Simulation summary

When the ligand transfer O* + SO2Cl2 → O-SO2Cl* + Cl*, which hands Cl to a top Hf atom (originally bonded to 6 O) on clean ($\bar{1}$11)-oriented slab of monoclinic HfO$_2$ (lateral cell area of 1.31 nm²) is calculated with ωB97M-V//r2SCAN+rVV10 (remark: not checked against measurements; the ligand ends on another atom), the energy of reaction, separated reactants to product is -2.73 eV and the lowest reaction energy found among the sites, separated reactants to product is -3.66 eV.

When H$_2$S on AlN(0001) terminated by a 3:1 mix of NH$_2$ and NH$_3$ on the top Al atoms (molecularly adsorbed at 1.00 per nm²) is calculated with HSE06-D3//r2SCAN+rVV10 (remark: not checked against measurements; the slab has an unscreened polarization field), the adsorption energy E$_{ads}$ (negative = exothermic) is -0.29 eV.